First-principles data

ZnCd5Se3Te3 (Pm) by PET-MAD-S 1.6 (machine-learned potential) -> ΔEf -0.65 eV atom⁻¹
AgBiNi3Pd3 (Amm2) by HSE (remark: doubtful) -> ΔEf -0.20 eV atom⁻¹
SrAu2SnS4 (I222) by vdW-DF2 (remark: doubtful: it includes the strain energy of another functional's geometry) -> ΔEf -0.81 eV atom⁻¹
Hg3S4Sn (P-43m) by DFT-LDA -> ΔEf -0.22 eV atom⁻¹
Li2PdI6 (P-31m), sheet, 1 layer by rVV10 -> ΔEf -0.88 eV atom⁻¹
Ag2SiSe3 (P21/c) by N12 (remark: doubtful: it includes the strain energy of another functional's geometry) -> ΔEf -0.23 eV atom⁻¹
Ag2Ga3Sn3 (C222) by r²SCAN -> ΔEf 0.21 eV atom⁻¹
Co3Ni3W2 (R32) by LAK (remark: doubtful: it includes the strain energy of another functional's geometry) -> ΔEf 0.32 eV atom⁻¹
Ba4BiO2P2SbZn4 (P1) by LAK (remark: doubtful: it includes the strain energy of another functional's geometry) -> ΔEf -1.23 eV atom⁻¹
As3In4PS4 (Cm) by GGA-PBEsol -> ΔEf -0.33 eV atom⁻¹
Nb4Pd7Pt5 (Cm) by optB88-vdW (remark: doubtful: it includes the strain energy of another functional's geometry) -> ΔEf -0.56 eV atom⁻¹
Al6CoNi3W6 (P-6) by GGA-PBEsol -> ΔEf 0.04 eV atom⁻¹